First-principles data

Compound, Case, Method, Remark, Alloy formation energy referenced to the corresponding TaS₂ and TaTe₂ sheets [meV per atom]
Ta2Te3S, sheet, revPBE, doubtful: it includes the strain energy of another functional's geometry, -9.06
Ta₂TeS₃, free-standing 2D crystal, LDA, doubtful: it includes the strain energy of another functional's geometry, -17.38